formula, symmetry, case, theory, remark, ionization energy [eV], measured
alpha-Sr₂Cu(BO₃)₂, -, "(10-1) face, terminated by O (out of BO) over Sr, B (out of BO) and O, from the bulk band edges", HSE06, -, 5.56, -
AgSbSO2F6, P21/c, "(010) surface, ending in O (out of SO) over F, F, O, S (out of SO) and 2 F, from the bulk band edges", r2SCAN, -, 8.09, -
Cs₂Zn(N₃)₄, Pca2₁, "(010) face, terminated by Cs (out of Cs₂N₂) over half a layer of N, half a layer of N, half a layer of N, CsN₂ (out of Cs₂N₂) and N, from the bulk band edges", r2SCAN, -, 4.69, -
NaLuS2, R-3m, "(0001) surface, ending in half a plane of Na over S, from the bulk band edges", HSE06, -, 3.50, -
ScAs₃S₆, P2₁/m, "(001) face, terminated by S (out of AsS₂) over AsS (out of AsS₂) and As, from the bulk band edges", HSE06, -, 5.90, -
Na2Cu2ZrS4, C2/m, "(001) surface, ending in Na over S, from the bulk band edges", HSE06, -, 3.13, -
CuMnVO₄, Cmcm, "(010) face, terminated by half a layer of O over Cu, V, 2 O, 2 Mn, 2 O, V, Cu and 4 O, from the bulk band edges", r2SCAN+U, -, 5.66, -
BiNbO4, P-1, "(001) surface, ending in O over Bi, from the bulk band edges", HSE06, -, 7.39, -
ZnC₄N₂S₄O₈F₁₂, P2₁/c, "(100) face, terminated by F over F, from the bulk band edges", HSE06, -, 9.33, -
CsCdAuS₂, Cmme, "(111) face, terminated by half a layer of Au over Cs, from the bulk band edges", r2SCAN+rVV10, -, 4.34, -
β-NaFeO2-type CdGeN₂, -, "(100) face, terminated by N over CdGe, from the bulk band edges", HSE06, -, 6.38, -
AlCl3, C2/m, "(110) surface, ending in Cl over Al, from the bulk band edges", HSE06, -, 9.85, -
ZnInGaO₄, Cmcm, "(010) face, terminated by half a layer of In₂O₄ over ZnGa, from the bulk band edges", HSE06, -, 7.71, -
wittichenite BiCu₃S₃, -, "(010) face, terminated by CuS over Cu, from the bulk band edges", r2SCAN, -, 5.23, "BiCu3S3 (P212121): ionisation energy = 5.18 eV (cleaned surface, slight bismuth oxide remnant, XPS)"
TlErS₂, R-3m, "(10-14) face, terminated by S over TlEr, from the bulk band edges", HSE06, 4f levels left out, 4.48, -
PbAl₂O₄, Ama2, "(120) face, terminated by half a layer of O over O and Al, from the bulk band edges", HSE06, -, 7.41, -